Computed values

YIr2In (space group P63/mmc) (+4.5% uniaxial strain along [1-100]) was studied in DFT (LDA) (remark: doubtful: the average over energy may be far from the value at the Fermi level itself, and can even change the other way), where its density of states within about 0.2 eV of the Fermi energy equals 1.094 states/eV per atom.
Within HSE12, trigonal Sn4InNi2Au (space group P-3m1) (-1% biaxial strain parallel to (11-20)) is found to have a density of states within about 0.2 eV of the Fermi energy of 0.322 states/eV per atom, an E_strained − E_unstrained of 2.255 meV/atom and a mean in-plane stress σ_∥ (positive = tensile) of -1.724 GPa.
orthorhombic Sn2Li2La3 (space group Immm) (-1.2% biaxial strain parallel to (001)) was studied in vdW-DF2, where its density of states within about 0.2 eV of the Fermi energy equals 1.022 states/eV per atom.
Within DFT-PBEsol, Hf3Zr3CoBi2 (space group P-62m) is found to have a density of states within about 0.2 eV of the Fermi energy of 0.740 states/eV per atom.
Mn3Pt2PdNi2 (space group Pmmm) was studied in DFT-PBEsol, where its density of states within about 0.2 eV of the Fermi energy equals 0.664 states/eV per atom, its spin polarisation near the Fermi level equals 23.74 %, its largest on-site spin moment equals 3.495 Bohr magnetons, its magnetocrystalline anisotropy per atom (positive favours an easy axis over an easy plane) equals 0.155 meV/atom, its E_MCA/V (easy axis positive) equals 1.883 MJ/m³ and its orbital magnetic moment μ_L of the most magnetic species equals 0.038 Bohr magnetons.
orthorhombic La3MgN (space group Pmmm) was studied in HSE12s, where its density of states within about 0.2 eV of the Fermi energy equals 0.851 states/eV per atom.
rhombohedral Sn3Si2 (space group R-3m) (+2% biaxial strain parallel to (0001)) was studied in vdW-DF-C09, where its density of states within about 0.2 eV of the Fermi energy equals 0.042 states/eV per atom, its E_strained − E_unstrained equals 8.114 meV/atom and its mean in-plane stress σ_∥ (positive = tensile) equals 2.144 GPa.
Within optB88-vdW, zinc-blende CoN is found to have a density of states within about 0.2 eV of the Fermi energy of 0.741 states/eV per atom and a Fermi-surface average of v_F of 4.923 10⁵ m/s.
ReB3 (space group R-3m) (-3% biaxial strain in the (0001) plane) was studied in SCAN+rVV10, where its density of states within about 0.2 eV of the Fermi energy equals 0.236 states/eV per atom, its E_strained − E_unstrained equals 28.92 meV/atom and its mean in-plane stress σ_∥ (positive = tensile) equals -18.31 GPa.
Within DFT-PBEsol, orthorhombic Ni6RhMn (space group Fmmm) is found to have a density of states within about 0.2 eV of the Fermi energy of 1.485 states/eV per atom, a spin polarisation near the Fermi level of -29.88 % and a largest on-site spin moment of 3.176 Bohr magnetons.
monoclinic Mo2S3 (space group P21/m) (+1% [010] uniaxial strain) was studied in mBEEF, where its density of states within about 0.2 eV of the Fermi energy equals 0.404 states/eV per atom.
Within DFT-r2SCAN, alpha-Ti (space group P63/mmc) is found to have a density of states within about 0.2 eV of the Fermi energy of 0.932 states/eV per atom and a Fermi-surface average of v_F of 3.118 10⁵ m/s.
Within HSE12+SOC, cubic Ag3Pt (space group Pm-3m) is found to have a density of states within about 0.2 eV of the Fermi energy of 0.220 states/eV per atom, a Fermi-surface average of v_F of 10.41 10⁵ m/s and a ΔE (vs. I4/mmm phase) of -5.59 meV/atom.
hexagonal PdS (space group P63/mmc) was studied in BEEF-vdW, where its density of states within about 0.2 eV of the Fermi energy equals 0.554 states/eV per atom.
Cu2Se3 (space group Cmcm) (+2.4% biaxial strain in the (010) plane) was studied in DFT (LDA), where its density of states within about 0.2 eV of the Fermi energy equals 0.494 states/eV per atom.
Sr2Pd2Al (space group Fdd2) (+2% biaxial strain in the (001) plane, other dimensions held) was studied in DFT (LDA), where its density of states within about 0.2 eV of the Fermi energy equals 0.557 states/eV per atom.
Within DFT-PBEsol, primitive-mixed CuAu SnZnCu2S4 is found to have a density of states within about 0.2 eV of the Fermi energy of 0.070 states/eV per atom.
Within DFT (LDA), tetragonal CuCo4 (space group I4/m) is found to have a density of states within about 0.2 eV of the Fermi energy of 1.044 states/eV per atom, a spin polarisation near the Fermi level of -64.76 % and a largest on-site spin moment of 1.544 Bohr magnetons.
cubic Pd3Ir (space group Pm-3m) was studied in DFT-PBEsol (remark: doubtful), where its density of states within about 0.2 eV of the Fermi energy equals 1.387 states/eV per atom and its Fermi-surface average of v_F equals 3.227 10⁵ m/s.
hexagonal GaNiAuSc (space group P63mc) was studied in WC, where its density of states within about 0.2 eV of the Fermi energy equals 0.501 states/eV per atom.
Within vdW-DF, V3W (space group Immm) is found to have a density of states within about 0.2 eV of the Fermi energy of 1.366 states/eV per atom and a Fermi-surface average of v_F of 3.483 10⁵ m/s.
orthorhombic GaZr5HfSb2 (space group Amm2) (-2% biaxial strain parallel to (001)) was studied in DFT-r2SCAN, where its density of states within about 0.2 eV of the Fermi energy equals 0.323 states/eV per atom, its E_strained − E_unstrained equals 11.92 meV/atom and its mean in-plane stress σ_∥ (positive = tensile) equals -4.449 GPa.
tetragonal Pd5MnIn4 (space group P4/mmm) (with the lattice vectors of Mg4MnPd5) was studied in MS-B86bl (remark: doubtful), where its density of states within about 0.2 eV of the Fermi energy equals 0.366 states/eV per atom.
hexagonal PbInSb (space group P63mc) (-1.5% biaxial strain parallel to (0001)) was studied in DFT-HSE06, where its density of states within about 0.2 eV of the Fermi energy equals 0.284 states/eV per atom.
Within DFT (LDA), rhombohedral PdRuGe2Si2 (space group R-3m) is found to have a density of states within about 0.2 eV of the Fermi energy of 0.433 states/eV per atom.
trigonal Hf3STe5 (space group P3m1) was studied in rev-vdW-DF2, where its density of states within about 0.2 eV of the Fermi energy equals 0.258 states/eV per atom.
rhombohedral MoTiCN (space group R3m) was studied in TPSS, where its density of states within about 0.2 eV of the Fermi energy equals 0.390 states/eV per atom and its Fermi-surface average of v_F equals 5.267 10⁵ m/s.
Within DFT-PBEsol, orthorhombic NiPtFe4 (space group Cmmm) (+1.6% biaxial strain parallel to (001), zero out-of-plane strain) is found to have a density of states within about 0.2 eV of the Fermi energy of 0.893 states/eV per atom, a spin polarisation near the Fermi level of -38.14 %, a largest on-site spin moment of 2.645 Bohr magnetons and a mean in-plane stress σ_∥ (positive = tensile) of 6.339 GPa.
Within r2SCAN+SOC, tetragonal Al2Mn (space group P4/mmm) (with the lattice vectors of MnGa2) is found to have a density of states within about 0.2 eV of the Fermi energy of 0.440 states/eV per atom, a largest on-site spin moment of 2.243 Bohr magnetons and a maximum absolute site-resolved orbital moment m_orb of 0.004 Bohr magnetons.
Within DFT-r2SCAN, AlB4P4Sb (space group Imm2) is found to have a density of states within about 0.2 eV of the Fermi energy of 0.022 states/eV per atom.
tetragonal MnBaP (space group P4/nmm) was studied in DFT (LDA), where its density of states within about 0.2 eV of the Fermi energy equals 0.974 states/eV per atom, its spin polarisation near the Fermi level equals -36.03 %, its largest on-site spin moment equals 1.163 Bohr magnetons, its magnetocrystalline anisotropy per atom (positive favours an easy axis over an easy plane) equals 0.073 meV/atom, its E_MCA/V (easy axis positive) equals 0.500 MJ/m³ and its orbital magnetic moment μ_L of the most magnetic species equals 0.030 Bohr magnetons.
Sc2Te (space group P63mc) was studied in MS-B86bl, where its density of states within about 0.2 eV of the Fermi energy equals 1.371 states/eV per atom.